Simulation summary

1. lanthanum scandate (space group P3m1, No. 156): PBEsol ΔEf -3.44 eV per atom